We ran r²SCAN with semicore states on an O atom (bonded to 1 In and 2 Ga at 1.81 to 2.15 Å) in amorphous InGaZnO₄ (a-InGaZnO₄) (quenched structure 4, no defects) (remark: such values missed their lab check; a learned potential made the glass) and found that its ¹⁷O NMR quadrupolar coupling parameter C_Q is 5.31 MHz.